Simulation summary

| Compound | Case | Functional | Remark | Quadrupole coupling C_Q of ⁷¹Ga [MHz] |
|---|---|---|---|---|
| amorphous Ga-Zn-O with Ga:Zn = 2:1 | Ga atom (bonded to 4 O; to 5 O without the defect; 2.88 Å from the defect) at an O vacancy (charge 0; the missing O was bonded to 3 Ga; nearest metals Ga at 1.3 Å, Ga at 1.8 Å, Ga at 2.9 Å, Zn at 3.4 Å and Ga at 3.5 Å) | HSE06 on r2SCAN geometries | such values missed their lab check; a learned potential made the glass; includes a lasting rearrangement of the glass | 17.2 |
| amorphous In-Ga oxide (In:Ga = 2:1) | Ga atom (bonded to 4 O at 1.82 to 1.94 Å) (the lower in coupling of 2 such), defect-free, quenched sample 5 | HSE06 on r2SCAN geometries | such values missed their lab check; a learned potential made the glass | 14.6 |